DFT results

Q: What does r2SCAN on HSE06 geometries give for the Ir_Al defect in sapphire (aluminium oxide) (charge -1, spin 1/2, about C1 symmetry, nucleus: O with 4 Al at 1.85 to 2.01 Å, 4.75 Å from the atom with the most spin) (remark: in a test radical the isotropic part was over 25% off the all-electron value)?
A: The ¹⁷O isotropic hyperfine coupling constant is -6.98 MHz and the axial component of the ¹⁷O hyperfine tensor, (A∥ − A_iso)/2 is -1.14 MHz.

Task: estimate the HSE06 result for F_O-Mg_Hf in m-hafnium dioxide (charge 0, spin 1/2, on the O site with 3 Hf at a mean 2.08 Å, about C1 symmetry, nucleus: O with 3 Hf at 2.04 to 2.18 Å, 2.64 Å from the atom with the most spin) (remark: this charge is never the stable one).
Answer: ¹⁷O isotropic hyperfine coupling constant -13.9 MHz, axial component of the ¹⁷O hyperfine tensor, (A∥ − A_iso)/2 -10.8 MHz, local spin population from Voronoi analysis 0.061 electrons, atomic s spin population ρ_s (PAW sphere) 0.002 electrons and l = 1 component of the spin population in the atom's PAW sphere 0.055 electrons

Task: estimate the r2SCAN on HSE06 geometries result for C_O-Sr_Zr in monoclinic zirconium oxide [P21/c] (charge -1, spin 1/2, on the O site with 3 Zr at a mean 2.09 Å, about C1 symmetry, nucleus: O with 4 Zr at 2.13 to 2.27 Å, 2.71 Å from the atom with the most spin) (remark: in a test radical the isotropic part was over 25% off the all-electron value).
Answer: ¹⁷O isotropic hyperfine coupling constant -6.53 MHz and axial component of the ¹⁷O hyperfine tensor, (A∥ − A_iso)/2 -2.03 MHz